DFT results

WCrO6, sheet, +3% biaxial strain in its plane by DFT-LDA (remark: doubtful) -> ionization potential 9.29 eV
Bi3SbS6, sheet by HSE06+D3(BJ) (remark: doubtful) -> ionization potential 6.45 eV